MACE-MPA-0 (machine-learned potential) predicts that BiSbTe3 (Cm) (remark: doubtful: it includes the strain energy of another functional's geometry) has an energy per atom referenced to the P2/m atomic arrangement of -1.155 meV/atom.
SCAN predicts that ordered Ta1.5Nb0.5C (P21/m) (remark: doubtful: it includes the strain energy of another functional's geometry) has an energy per atom referenced to the P2/m atomic arrangement of -0.168 meV/atom.
r2SCAN+D3(BJ) gives ordered PtS0.5Se1.5 (P21/m) an energy per atom referenced to the P2/m atomic arrangement of -0.826 meV/atom.
GGA-PBEsol gives ordered YGa0.5Al0.5N2 (Imma) (Imma ordered phase, 62% dissimilar pairs) an energy per atom referenced to the P2/m atomic arrangement of 71.49 meV/atom.
GGA-PBE predicts that ordered Sc0.75In0.25N (Cmmm) has an energy per atom referenced to the P2/m atomic arrangement of 1.517 meV/atom.
GGA-PBE predicts that MgZn2O3 (P21/m) has an energy per atom referenced to the P2/m atomic arrangement of 0.144 meV/atom.
PET-MAD-S 1.6 (machine-learned potential) gives ordered Ta0.5Nb0.5W (Pm) an energy per atom referenced to the P2/m atomic arrangement of 2.340 meV/atom.
TPSS predicts that Hf2TiNbN4 (Imma) (Imma ordered phase, 46% dissimilar pairs) (remark: doubtful: it includes the strain energy of another functional's geometry) has an energy per atom referenced to the P2/m atomic arrangement of 0.417 meV/atom.